Simulation summary

| Compound | System | Theory | Wiberg bond order from Ta to the ligand's carboxyl O | Wiberg bond order from Ta to oxo | Lowest Wiberg bond order from Ta to hydroxide | Highest Wiberg bond order from Ta to hydroxide | Lowest Wiberg bond order from Ta to water | Highest Wiberg bond order from Ta to water |
|---|---|---|---|---|---|---|---|---|
| [TaO(C4H5O4)(OH)2(H2O)2] dissolved in water | distorted octahedral, singlet, ligand bound by 1 carboxyl O, protonated at carboxyl O; ligand, in any protonation state: succinate | ωB97M-V/SMD//B3LYP-D4 with no outer waters | 0.51 | 1.74 | 0.85 | 0.87 | 0.21 | 0.35 |